Computed values

We ran HSE06 on r²SCAN+rVV10 geometries on a bilayer of GaSe-type GaInSe2 (Se-Ga-In-Se from the bottom) in AbbA BaaB stacking (stacking order: bottom → top, anions: uppercase) (remark: not checked against measurements) and found that its vacuum-aligned VBM (top-side vacuum, at fractional distance 0.17 from Γ to M) is -6.331 eV, its proportion of the valence-band-edge state localised in layer 1 from the bottom is 34 %, its proportion of the valence-band-edge state localised in layer 2 from the bottom is 66 %, its conduction band edge at Γ with respect to the vacuum level above the slab is -4.465 eV, its layer-projected weight of the conduction band minimum (CBM) on layer 1 from the bottom is 72 % and its layer-projected weight of the conduction band minimum (CBM) on layer 2 from the bottom is 28 %. We ran r²SCAN on Ti substituting for Si at the coincidence interface of tetragonal WSi2(110) with Ta-terminated WC-type TaN(0001) (most stable site, one solute atom per 0.71 nm², matched at 4:9 surface cells, rotated by 0.2°, TaN strained by 3.1% and 2.3%) (remark: an idealized interface, with no sites tried inside the TaN) and found that its shortest Ti-Si distance from the solute is 2.51 angstrom, its shortest Ti-W distance from the solute is 2.67 angstrom, its shortest Ti-Ta distance from the solute is 2.70 angstrom, its net Bader charge of the Ti solute is 1.21 e, its local magnetic moment of the Ti solute from Hirshfeld analysis is 0.00 μ_B and its titanium solute atomic volume from Voronoi analysis is 14.8 Å³. When nickel at the zirconium position (NiZr) in m-ZrO2 (N↑ − N↓ equivalent to 2 μB at q = -2 and 1 μB at q = -3) is calculated with HISS (remark: from an extrapolated curve; such values missed their lab check), the reorganisation energy λ for q = -3, starting at the q = -2 equilibrium geometry is 1.45 eV. We ran r²SCAN+rVV10 on Zn-doped rock-salt MgO (8 Zn replacing Mg in 16 formula units) (one special quasirandom structure, stress-free, space group P1) (remark: not checked against measurements) and found that its mean Zn–X distance (X = bonded atom) is 2.124 angstrom, its min. Zn bond length is 2.106 angstrom, its effective number of neighbours coordinating zinc is 6, its maximum atomic displacement of Zn relative to its ideal position is 0.01 angstrom, its mean Mg–X distance (X = bonded atom) is 2.100 angstrom and its min. Mg bond length is 2.086 angstrom. When an interstitial gold atom (Au_i) in FeSi-type RuSi is calculated with DD-RSH-CAM, the distance between Au and its nearest neighbor Si in the +1 charge state is 2.22 angstrom, the distance between Au and its nearest neighbor Si in the 0 charge state is 2.22 angstrom and the distance between Au and its nearest neighbor Si in the -1 charge state is 2.22 angstrom. We ran HSE06 on Y on C's site in C (Fd-3m) (charge +2, spin 3/2, about C3v symmetry, nucleus: C with 4 C at 1.52 to 1.55 Å, 2.21 Å from the atom with the most spin, mean of 3 alike) (remark: the ground state is unsure) and found that its ¹³C hyperfine A-tensor eigenvalue closest to zero is 7.10 MHz, its intermediate-magnitude principal value of the ¹³C hyperfine tensor is 7.28 MHz, its ¹³C hyperfine principal value A_zz (largest in magnitude) is 12.0 MHz and its core spin-polarisation contribution to the ¹³C Fermi contact term is -1.24 MHz. We ran DD-PBE0 on HSE06 geometries on vanadium at the gallium position in zinc-blende GaAs (charge -1, spin 3/2, about C3v symmetry, nucleus: As with 4 Ga at 2.44 to 2.45 Å, 6.08 Å from the atom with the most spin, mean of 3 alike) (remark: the isotropic part lacks core polarization) and found that its isotropic part of the ⁷⁵As hyperfine interaction is 15.5 MHz and its ⁷⁵As dipolar hyperfine coupling A_dip (A∥ = A_iso + 2A_dip) is -0.25 MHz. When the reaction S-S + H2O → S-OH + H-S of one molecule with one S-S bond in a-GeS2 (at one 2.06 Å bond picked as typical, with the attacked S bonded to 1 S and 1 Ge, and the leaving S to 1 S and 1 Ge at an angle of 102° to the bond, at the transition state) is calculated with r²SCAN+rVV10 (remark: a learned potential made the glass; the highest of 2 saddles), the atoms-in-molecules (AIM) charge on the S undergoing attack is 0.27 e, the AIM charge on the departing sulfur atom is -0.14 e, the net Bader charge on the reacting molecule's O is -1.11 e and the net atomic charge of the transferred H from Bader analysis is 0.06 e. When an O atom (neighbours Zn at 2.00 Å (which has 5 O), In at 2.09 Å (6 O), In at 2.12 Å (6 O); 2.66 Å from the defect) at an O vacancy (charge +2; the missing O was bonded to 4 In; nearest metals In at 2.0 Å, In at 2.5 Å, In at 2.9 Å, In at 3.0 Å and Zn at 3.2 Å) in a-In-Zn-O (cation ratio In:Zn = 5:1) is calculated with r²SCAN ΔSCF (remark: not checked against measurements; a learned potential made the glass; includes a lasting rearrangement of the glass; without the cell's charged background, about 0.2 eV higher per unit of positive charge), the O 1s BE shift vs. mean O BE of the defect-free film is -0.76 eV. When the aqueous cleavage of the Si-C bond of SiF3-CH2Cl (a cluster model of a low-k film, as made or after a plasma) by acid hydrolysis with H3O⁺ (3 further explicit waters, etchant at 1 mol/L, associative path) is calculated with PBE0-D3(BJ)/SMD//B3LYP-D4 (remark: this method missed its lab check; probably too high, as the hydronium must stay beside the bond), the Gibbs energy change ΔG for forming the prereaction complex from the separated reactants at 25 °C is 37.3 kJ/mol, the Gibbs free energy difference ΔG at 25 °C of transition state 1 (Si-O formation accompanied by H transfer) with respect to the sum of the isolated reactants is 81.8 kJ/mol, the ΔG_IM relative to the sum of the isolated reactants (adduct intermediate, T = 25 °C) is 64.9 kJ/mol, the second-transition-state Gibbs free energy relative to the reactant asymptote, Si-O forms, Si-C breaks and H transfer, 25 °C is 174.0 kJ/mol and the free energy of the product complex with respect to the isolated reactants at 25 °C is -50.9 kJ/mol. We ran r²SCAN on Ti substituting for Ga at an a-type threading edge dislocation (TED) in GaN (P63mc) (Burgers vector 1/3⟨11-20⟩, line along [0001], glide plane (1-100), core structure: 8 ring, one defect per 10.4 Å of line) (remark: not checked against measurements) and found that its core-site defect level (+1/0) above bulk E_v is 1.76 eV and its core-site defect level (0/-1) above bulk E_v is 1.78 eV. When the reaction Ni(tmeda)Cl* + Al(CH3)2Cl2* → Ni(tmeda)(CH3)Cl* + Al(CH3)Cl2* on Al-terminated NiAl(100) (tmeda: tetramethylethylenediamine) is calculated with harmonic transition-state theory on RPBE//rev-vdW-DF2, the log10 of the forward rate coefficient in s⁻¹ per surface site at 200 °C, for unit coverages of the reactants is -11.3, the log10 of the forward rate coefficient in s⁻¹ per surface site at 300 °C, for unit coverages of the reactants is -7.3 and the log10 of the forward rate coefficient in s⁻¹ per surface site at 400 °C, for unit coverages of the reactants is -4.5.